Simulation summary

Crystal & Space group & Case & Theory & Remark & Result \\
\hline
C6Al2Cl10N2S4 & P-1 & - & DD-RSH-CAM & - & theoretical band gap Eg 2.41 eV \\
NiCo2CuAl4 & R-3m & - & HSE06 & - & electronic DOS in a window of about ±0.2 eV centered on the Fermi energy 0.247 states/eV per atom \\
Zr2TiNi2Si3 & Cmc2_1 & - & vdW-DF-C09 & - & electronic DOS in a window of about ±0.4 eV centered on the Fermi energy 0.597 states/eV per atom \\
Ti3Cr2C2N3 & I4mm & - & PET-OMat-S (machine-learned potential) & - & GH 136.7 GPa; Hill Young's modulus EH 340.1 GPa; elastic stiffness c11 409.0 GPa; elastic stiffness c12 171.0 GPa; elastic stiffness c13 100.6 GPa; elastic stiffness c33 431.2 GPa \\
NiCoSe3 & Cmc2_1 & - & PBEsol & - & average volume per atom 16.0 Å^3/atom \\
Zn7PbSe7Te & P3m1 & - & r²SCAN & - & average volume per atom 25.1 Å^3/atom \\
PbCd2SeTe2 & P3m1 & - & PBEsol & without LO-TO splitting & ω_max(Γ) 181 cm⁻¹ \\
PtIr2NiGe4 & Pm & - & PET-OMat-S (machine-learned potential) & without LO-TO splitting & ω_max(Γ) 260 cm⁻¹ \\
InAlN2 & P-4m2 & at 2 GPa & MACE-MPA-0 (machine-learned potential) & - & average volume per atom 12.8 Å^3/atom \\
ZrPdAuIn & F-43m & - & MACE-MPA-0 (machine-learned potential) & without LO-TO splitting & ω_max(Γ) 140 cm⁻¹ \\
CaZrTeO6 & P312 & - & PET-OMat-S (machine-learned potential) & - & bulk modulus K 91 GPa \\
Sr2RhCoSi2 & P-4m2 & +3.6% biaxial strain in the (001) plane & PBEsol & - & theoretical band gap Eg 0.00 eV \\
Ru5Co7 & P3m1 & - & PET-OMat-S (machine-learned potential) & - & lowest ω_opt(Γ) (< 0 if imaginary) 41.33 cm⁻¹ \\
Ti3Nb2V2N7 & R3m & at 10 GPa & PBEsol & - & average volume per atom 9.1 Å^3/atom \\
Na3Ba3Sb2Bi & P-62m & at 3 GPa & TPSSh & - & theoretical band gap Eg 1.16 eV \\
Ba2Mo2NO5 & P4/mmm & - & HSE12s & - & electronic DOS in a window of about ±0.2 eV centered on the Fermi energy 0.203 states/eV per atom \\
Hf6Zn7 & R-3m & - & MACE-MPA-0 (machine-learned potential) & - & lowest ω_opt(Γ) (< 0 if imaginary) 55.12 cm⁻¹ \\
C4O2Te4 & P2_1/c & - & SCAN & doubtful: it includes the strain energy of another functional's geometry & E_form 0.21 eV/atom \\
FeZn2InN & P4/mmm & - & r²SCAN & not the ground state; doubtful: the cell isn't fully relaxed; without LO-TO splitting & ω_max(Γ) 536 cm⁻¹ \\
Co12Ag3Pd & P-6m2 & on the lattice of Co12Cu3Pd & PBEsol & - & mean nearest-neighbor separation 2.379 Å; mean distance d_avg of the 12 nearest atoms from the Ag site 2.554 Å \\
ZnAs2 & I4122 & - & HSE06 & doubtful: it includes the strain energy of another functional's geometry & ΔE (vs. P-3m1 phase) -298.0 meV per atom \\
Al2SSeTe & P1 & P1 order with 62% unlike pairs & PBEsol & doubtful: it relaxed to a cell whose proportions differ from the given one's by over 8% & directionally averaged hole effective mass (harmonic mean) 0.901 m_e; GH 18.14 GPa; Hill Young's modulus EH 45.13 GPa; largest normal-mode wavenumber at the simulation cell's Brillouin-zone center 420.7 cm⁻¹; median optical transition energy E_med 5.040 eV; total-energy difference E − E(ordered Cm) -11.02 meV per atom \\
La2Rh4CoBi3 & P-4m2 & - & r²SCAN & - & bulk modulus K 111 GPa \\
Ti6NiAl & Pm-3 & - & r²SCAN & - & E_form -0.20 eV/atom \\
Al3B5N8 & P-6m2 & at 4 GPa & r2SCAN+D3(BJ) & - & unit cell dimension a 2.746 Å; c-axis lattice parameter 25.12 Å; density ρ 2.500 g cm⁻³; mean nearest-neighbor separation 1.597 Å; minimum first-shell distance around B 1.586 Å; first-shell B bond distance (max.) 1.586 Å \\
NiPtBi3 & P2_1/m & - & r2SCAN+rVV10 & - & electronic DOS in a window of about ±0.2 eV centered on the Fermi energy 0.474 states/eV per atom \\
TiV6Mn2 & C2/m & - & HSE06 & - & electronic DOS in a window of about ±0.2 eV centered on the Fermi energy 0.597 states/eV per atom \\
Hf2FeCoNi2GaAl & Pmm2 & - & r²SCAN & - & density ρ 10.37 g cm⁻³; mean nearest-neighbor separation 2.603 Å; unit cell dimension a 4.263 Å; unit cell dimension b 4.268 Å; c-axis lattice parameter 6.038 Å; mean distance d_avg of the 8 nearest atoms from the Hf site 2.613 Å \\
Zn2Si2P3Sb & C2 & - & HSE06 & - & density ρ 3.979 g cm⁻³; mean nearest-neighbor separation 2.325 Å; unit cell dimension a 12.06 Å; unit cell dimension b 5.546 Å; c-axis lattice parameter 5.601 Å; ∠(a, c) of the conventional cell 116.6 deg \\
HfTi4W5 & P4/mmm & - & TM & - & electronic DOS in a window of about ±0.2 eV centered on the Fermi energy 1.560 states/eV per atom \\
Ti2Mo2Ru & I4/mmm & - & mBEEF & - & electronic DOS in a window of about ±0.2 eV centered on the Fermi energy 0.464 states/eV per atom \\
Zn2OCl2 & Fddd & - & r2SCAN0 & - & theoretical lowest direct band-gap energy E_dir 5.079 eV \\